Task: estimate the PBE result for calcium samarium oxyborate [Cm, no. 8].
Answer: density 3.59 g/cm³ and energy above competing phases -10 meV/atom

Q: What does r²SCAN give for KLiMnS₂ [I-4m2, no. 119]?
A: The magnetic moment is 0.00 μB per atom.